Simulation summary

Q: What does r²SCAN+U give for CoK₂O₃ (Cmcm)?
A: The current spin polarization along the optimal direction is 0.0 %, the maximum altermagnetic splitting ΔE_max is 0.00 eV and the mean altermagnetic spin-splitting energy ⟨ΔE⟩ is 0.000 eV.